Crystal  System  Method  Remark  Average energy of the second-lowest Sc d state in the conduction band above the valence-band edge [eV]  Lower band edge of the next-to-lowest Sc d level inside the conduction band, above EV [eV]  E_top of the second-lowest Sc d conduction-band level − E_VBM [eV]  Occupation of the second-lowest Sc d level in the conduction band [%]  Fraction on the scandium atom of the second-lowest Sc d level in the conduction band [%]
In-site-doped InAs (F-43m) with 2.8×10²⁰ Sc atoms per cm³ (1.56% of that sublattice)  periodic dopant array, charge state q = 0, cell fixed to the undoped r2SCAN+rVV10 lattice, no SOC  TASK on r2SCAN geometries  not checked against measurements  2.73  2.64  2.92  0.0  40